Calculated properties

| compound | symmetry | case | theory | remark | result |
|---|---|---|---|---|---|
| In2NAs | R3m | (11-20) surface, 5.8 Å film | DFT-LDA | - | ionization energy 4.98 eV |
| ordered TaAs₀.₅P₀.₅ | Imm2 | - | DFT (PBE) | doubtful: it includes the strain energy of another functional's geometry | E_f -0.72 eV per atom |
| ordered ZnSnAs₁.₅P₀.₅ | C2 | - | MACE-MPA-0+D3(BJ) (machine-learned potential) | - | isotropic aggregate V_S 2.280 km s⁻¹; θ_D from the mean sound velocity 262.0 K |
| ZrTaSi₂ | R3̄m | Ti(Zr), 1 in 7 | r2SCAN meta-GGA | - | a-axis length 3.701 Å; lattice parameter c 18.19 Å; mean distance between the dopant and its 6 nearest neighbours 2.587 Å; lattice volume change on a per-atom basis -1.203 % |